Task: estimate the r²SCAN on r²SCAN+rVV10 geometries result for a freestanding Hf0.5Zr0.5O2 membrane with (010) faces and 6 cation layers, derived from the monoclinic P21/c polymorph (alternate-plane Hf/Zr ordering, ε_biaxial = -1.5%, bare surfaces) (remark: not checked against measurements).
Answer: surface energy γ (mean of both faces, relative to the equally strained crystal) 1.4 J/m^2, total energy referenced to the zero-strain bulk monoclinic phase (space group P21/c) 407.6 meV per cation, bulk energy difference ΔE (equally strained parent crystal minus unstrained monoclinic P21/c) 19.8 meV per cation and absolute vacuum-level difference between the two surfaces 0.03 eV

Task: estimate the one-shot HSE06 on r²SCAN+rVV10 orbitals and geometries result for a free-standing (001) slab of polar orthorhombic (Pca21) HfO2 with 6 cation layers (polar direction c, strained +3% along both in-plane directions, compensating ions added per 28 Å² cell: 1 OH⁻ on the positive side, 1 H⁺ on the negative side) (remark: not checked against measurements).
Answer: surface energy γ (mean of both faces, relative to the equally strained crystal and free H2O at 0 K) 1.2 J/m^2, energy relative to the bulk monoclinic (P21/c) phase without strain and free H2O at 0 K 509.1 meV per cation and bulk energy difference ΔE (equally strained parent crystal minus unstrained monoclinic P21/c) 149.2 meV per cation

Q: What does r²SCAN on r²SCAN+rVV10 geometries give for a free-standing (100) slab of polar orthorhombic (Pca21) ZrO2 with 6 cation layers (c-axis polarization, 2 NH3 added to each side of the slab, in-plane cell area 26 Å²) (remark: not checked against measurements)?
A: The surface energy γ (mean of both faces, relative to the crystal and free NH3 at 0 K) is 0.5 J/m^2, the formation energy relative to monoclinic P21/c bulk and gas-phase NH3 at 0 K is 179.0 meV per cation, the energy of the parent bulk crystal relative to the bulk monoclinic (P21/c) phase is 50.0 meV per cation and the integral adsorption energy per NH3, starting from the uncovered film (negative for exothermic uptake) is -0.822 eV.